[r2SCAN on r2SCAN+rVV10 geometries] clean monoclinic ZrO2(-111) surface, O atom (in C9H21O3Ti; bonded to C and Ti, and to Zr of the surface; one of 2 alike) of reacted Ti(OiPr)4 (split into C9H21O3Ti (on O and Zr) and C3H7O (on Zr)), coverage 0.56 per nm² (remark: other products may be lower): ground-state Bader charge of O = -1.20 e, net Bader charge of the core-ionized oxygen atom, core-hole charge included = -0.73 e, gain in QTAIM electron population of the adsorbate due to the core hole (exaggerates the charge transfer) = 0.25
[PBEsol ΔSCF on r2SCAN+rVV10 geometries] pristine Ni(111), surface Ni atom (bonded to H and 9 Ni, and to S of the adsorbate; 0.1 Å above the adsorbate-free surface's top heavy atom) beside reacted EtSH (split into C2H5S (on Ni) and H (on Ni)), coverage 1.20 per nm² (remark: its lab check passed, but had no case like this; its calibration, in a metal, may not carry over; other products may be lower; about the mean of a spin-split line): Ni 2p3/2 core-level binding energy relative to EF (calibrated against one experimental peak) = 852.35 eV
[r2SCAN+rVV10] pristine α-Fe2O3(01-12), reaction Fe* + CH3OH(g) → Fe(OCH3)* + H* (on O) at a top Fe atom (originally bonded to 5 O), 1.35 nm² cell (remark: not checked against measurements): ΔE of ligand uptake = -1.30 eV
[DFT (r2SCAN)] amorphous In-Ga-Zn-O (In:Ga:Zn = 2:1:3), O atom (bonded to 1 In, 1 Ga and 2 Zn; 2.84 Å from the defect) at an O vacancy (charge 0; the missing O was bonded to 3 In and 1 Zn; nearest metals In at 1.9 Å, Zn at 2.3 Å, In at 2.4 Å, In at 2.5 Å and Zn at 2.8 Å) (remark: not checked against measurements; a learned potential made the glass; it may ionize in a larger cell; with the core hole its sign may differ): initial-state contribution to the O 1s binding energy shift from the average over O atoms in the defect-free film = 0.45 eV, change in the atom's initial-state O 1s binding energy on introducing the defect = 0.01 eV
[hybrid DFT (HSE06)] Si2N2O (space group Cmc21, No. 36), substitutional cobalt impurity at the silicon site (CoSi), charge +1, spin 3, about C1 symmetry, nucleus: O with 1 Si at 1.63 Å and 1 Co at 1.74 Å, 1.74 Å from the atom with the most spin: smallest-magnitude principal value of the ¹⁷O hyperfine tensor = -9.53 MHz, ¹⁷O A-tensor eigenvalue of intermediate magnitude = -14.3 MHz, principal component of A(¹⁷O) with the largest absolute value = -23.5 MHz, core correction A1c to the ¹⁷O Fermi-contact hyperfine coupling = 8.85 MHz
[HSE06 ΔSCF on r2SCAN geometries] zinc blende GaAs (space group F-43m, No. 216), substitutional tellurium impurity at the arsenic site complexed with a gallium vacancy defect (TeAs–VGa), charge -2, atom: Ga with 3 As at 2.44 to 2.45 Å and 1 Te at 2.63 Å, 2.6 Å from the defect (remark: such values missed their lab check, which had only other elements; one k-point can split like atoms by about 0.3 eV): Ga 2p core-level shift relative to the perfect crystal = -0.31 eV
[DFT (PBEsol)] Sn at the Ir Σ3 (111)[1-10] symmetric tilt GB (fcc), one solute atom per 0.77 nm² (remark: the same calculation in r2SCAN missed its lab check): segregation energy at the preferred site with respect to the substitutional position in bulk Ir (negative = exothermic) = -0.12 eV
[rev-vdW-DF2] single V atom on free-standing monolayer 1H-TaS2 with one S of the top layer substituted by O (remark: the same calculation in r2SCAN+rVV10 missed its lab check): adsorption energy at the most stable site, relative to the isolated atom (positive = bound) = 5.72 eV, transition-state energy relative to the isolated atom, for passage through the sheet = -3.01 eV, energy at the most stable site relative to bulk V = -0.15 eV, E_f of the penetration transition state (μ_V = bulk V) = 2.56 eV, most favorable site energy, adatom on the perfect sheet as reference = -0.25 eV, energy difference between the penetration transition state and an adatom on the pristine sheet, positive if the transition state is higher = 2.46 eV
[DFT (r2SCAN)] diffusion of the pair of substitutional C and a vacancy on N sites in bulk WC-type TaN (remark: not checked against measurements): migration energy barrier = 4.56 eV
[ωB97X-D3(BJ)] gaseous W(PF3)4⁻, doublet, anion of: tetrakis(trifluorophosphine)tungsten: zero-point energy = 1.140 eV
[DFT (r2SCAN)] one carbon atom introduced into the amorphous W64B20N16 structure, in one cell, at the most stable site, with nearby atoms B 1.63, W 2.22, W 2.23, W 2.28, W 2.32, W 2.33, W 2.33 Å away, without zero-point energy (remark: not checked against measurements; a site's energy may be too low, if the glass itself settled; a most stable site has a host atom moved to another place, and a lower one may have been missed; a learned potential made the glass): per-atom solution energy at the ground-state site, relative to diamond = -0.37 eV
[r2SCAN+rVV10] planar-constrained hexagonal h-Al0.67Sc0.33N with 16.7% of the cations replaced by Y, clamped to the wurtzite phase's (0001) plane at -2% biaxial strain, one quasi-random Al24Sc16Y8N48 cell: average AIM (Bader) charge of Al = 2.50 e, average AIM (Bader) charge of Sc = 1.85 e, average AIM (Bader) charge of Y = 1.93 e, average AIM (Bader) charge of N = -2.19 e
[DFT (PBEsol)] monoclinic (P21/c) Hf0.25Zr0.75O2 with La on 6.25% of the cation sites and compensating vacancies on 1.56% of the O sites, stress-free, one quasi-random Zr23Hf7La2O63 cell (remark: not checked against measurements): shortest cell edge in the pseudocubic setting = 5.142 Å, intermediate pseudocubic lattice parameter = 5.243 Å, longest pseudocubic lattice parameter = 5.300 Å
[DFT (r2SCAN)] amorphous In-Ga-Zn-O (In:Ga:Zn = 1:2:1), O atom (bonded to 3 Ga and 1 Zn; 3.51 Å from the defect) at interstitial H (charge -1; as a hydroxyl; nearest metals Ga at 2.5 Å, Ga at 2.5 Å, Ga at 2.8 Å, In at 2.8 Å and In at 3.0 Å) (remark: such values missed their lab check; a learned potential made the glass; it may ionize in a larger cell; metals trap two of the electrons, and in HSE06 such forms are almost never as stable as charge +1; includes a lasting rearrangement of the glass): C_Q(¹⁷O) = -2.23 MHz, quadrupolar asymmetry parameter ηQ = 0.56
[harmonic transition-state theory on r2SCAN+rVV10//rev-vdW-DF2] surface reaction Mo(acac)3(ads) → Mo(acac)2(ads) + acac(ads) on Mo(110) at an initial O coverage of 9.1 nm⁻², 1.75 nm² cell, acac: acetylacetonate (remark: the same calculation in rev-vdW-DF2 missed its lab check on clean surfaces' barriers; a lower path may have been missed; may be too fast, as any rise to the separated fragments isn't counted): log10 of the rate constant of the forward reaction in s⁻¹ at 200 °C = 10.8, log10 of the rate constant of the forward reaction in s⁻¹ at 300 °C = 11.2, log10 of the rate constant of the forward reaction in s⁻¹ at 400 °C = 11.4, log10 of the reactive sticking coefficient at 300 °C, neglecting site blocking by the layer = 0.0
[B2GP-PLYP-D3(BJ)//ωB97X-D3(BJ)] gas-phase dissociative ionization e⁻ + CoH(iPr-amd) → CoH⁺ + iPr-amd + 2 e⁻, iPr-amd: N,N'-diisopropylacetamidinato (remark: not checked against measurements): Eth (thermochemical, 0 K) = 11.74 eV